Simulation summary

1. cleavage of the Si–C bond in SiF3-CH3, a molecular model of low-k organosilicate glass, by the HF2⁻ ion in water, with 3 extra explicit water molecules and 1 M etchant, via an associative route: ωB97M-V/C-PCM//B3LYP-D4 (remark: this method missed its lab check) product-complex free energy at 25 °C, referenced to the free reactants -99.9 kJ mol⁻¹
2. the aqueous cleavage of the Si-O bond of Si(OH)2F-OSiH3 (a cluster model of SiO2) by acid hydrolysis with H3O⁺, 6 further explicit waters, etchant at 1 mol/L, associative path: ωB97M-V/C-PCM//B3LYP-D4 (remark: this method missed its lab check; probably too high, as the hydronium must stay beside the bond) product-complex free energy at 25 °C, referenced to the free reactants 45.2 kJ mol⁻¹
3. Si–Si bond scission by OH⁻ in water for the silicon model cluster SiH2(OH)–SiH2F, with 3 extra explicit water molecules and 1 M etchant, via an associative route: r²SCAN-D4/SMD//B3LYP-D4 (remark: this method missed its lab check) product-complex free energy at 25 °C, referenced to the free reactants -103.6 kJ mol⁻¹
4. reaction Si(SiH3)2(OH)-SiH3 + F⁻ (Si-Si cleavage, aqueous, Si cluster model), no further explicit waters, etchant at 1 mol/L, associative path: PBE0-D3(BJ)/SMD//B3LYP-D4 (remark: this method missed its lab check; with so few waters the separated reactants lie too high, so the etchant seems too reactive) product-complex free energy at 25 °C, referenced to the free reactants -89.3 kJ mol⁻¹
5. reaction of H3PO4 with GaCl2(H2O)–AsH2 (model compound for GaAs) that cleaves the Ga–As linkage in aqueous solution, 3 additional explicit waters, etchant concentration 1 mol/L, via initial coordination of the entering group to the metal: ωB97M-V/C-PCM//B3LYP-D4 (remark: this method missed its lab check; includes the metal's uptake of water; the metal may hold too few waters) product-complex free energy at 25 °C, referenced to the free reactants -8.5 kJ mol⁻¹
6. aqueous cleavage of the Si-Si bond of SiH3-SiH3 (a cluster model of silicon) by F⁻ with NH4⁺, 3 additional explicit water molecules, 1 M preassociated etchant, associative pathway: ωB97M-V/SMD//B3LYP-D4 (remark: this method missed its lab check) product-complex free energy at 25 °C, referenced to the free reactants -41.2 kJ mol⁻¹
7. cleavage of the Si–Ge bond by aqueous OH⁻ in the SiF3-GeH3 cluster model of SiGe, with 3 extra explicit water molecules and 1 M etchant, via an associative route: DLPNO-CCSD(T)/CBS//B3LYP-D4 plus ωB97M-V/SMD solvation (remark: this method missed its lab check) product-complex free energy at 25 °C, referenced to the free reactants -164.3 kJ mol⁻¹
8. aqueous Si(OH)F2-OSi(OH)3 + F⁻ reaction (Si–O cleavage, SiO2 cluster model), with 3 extra explicit water molecules and 1 M etchant, via an associative route: ωB97M-V/SMD//B3LYP-D4 (remark: this method missed its lab check) product-complex free energy at 25 °C, referenced to the free reactants -18.6 kJ mol⁻¹
9. wet-etch step in which aqueous OH⁻ cleaves SiH3-H at the Si-H bond, with 3 extra explicit water molecules and 1 M etchant, via an associative route: ωB97M-V/C-PCM//B3LYP-D4 (remark: this method missed its lab check) product-complex free energy at 25 °C, referenced to the free reactants -70.7 kJ mol⁻¹
10. the aqueous cleavage of the Si-O bond of Si(OH)2(O⁻)-OSiH3 (a cluster model of SiO2 in an alkali) by water (helped by H3PO4), 3 further explicit waters, etchant at 1 mol/L, associative path: PBE0-D3(BJ)/SMD//B3LYP-D4 (remark: this method missed its lab check) product-complex free energy at 25 °C, referenced to the free reactants -48.9 kJ mol⁻¹
11. HF attack on a Ge(OH)3-OSi(OH)3 cluster representing oxidized SiGe with Ge–O bond rupture in aqueous medium, with 3 extra explicit water molecules and 1 M etchant, via an associative route: ωB97M-V/C-PCM//B3LYP-D4 (remark: this method missed its lab check) product-complex free energy at 25 °C, referenced to the free reactants 22.1 kJ mol⁻¹
12. cleavage of the Si–O bond by aqueous HF2⁻ in the Si(OH)F2-OSi(OH)3 cluster model of SiO2, with 3 extra explicit water molecules and 1 M etchant, via an associative route: PBE0-D3(BJ)/SMD//B3LYP-D4 (remark: this method missed its lab check) product-complex free energy at 25 °C, referenced to the free reactants -21.4 kJ mol⁻¹
13. aqueous cleavage of the Ge-S bond of Ge(OH)3-SGeH3 (a cluster model of sulfur-passivated germanium) by H2O2 (keeping its O-O bond), with 3 extra explicit water molecules and 1 M etchant, via an associative route: LC-ωPBE-D3(BJ)/SMD//B3LYP-D4 (remark: this method missed its lab check) product-complex free energy at 25 °C, referenced to the free reactants 54.6 kJ mol⁻¹
14. HF-mediated Si–O bond hydrolysis in SiF3–OSi(OH)3 (SiO2 cluster model) in water, with 3 extra explicit water molecules and 1 M etchant, via an associative route: PBE0-D3(BJ)/SMD//B3LYP-D4 (remark: this method missed its lab check) product-complex free energy at 25 °C, referenced to the free reactants 26.5 kJ mol⁻¹
15. cleavage of the Ge–Si bond by aqueous OH⁻ in the GeH2(OH)-SiH3 cluster model of SiGe, with 3 extra explicit water molecules and 1 M etchant, via an associative route: PBE0-D3(BJ)/SMD//B3LYP-D4 (remark: this method missed its lab check) product-complex free energy at 25 °C, referenced to the free reactants 6.8 kJ mol⁻¹
16. aqueous cleavage of the Si-O bond of SiF3-OPO(OH)2 (a cluster model of phosphosilicate glass) by HF with H3O⁺, 3 additional explicit water molecules, 1 M preassociated etchant, associative pathway: ωB97M-V/C-PCM//B3LYP-D4 (remark: this method missed its lab check) product-complex free energy at 25 °C, referenced to the free reactants 2.3 kJ mol⁻¹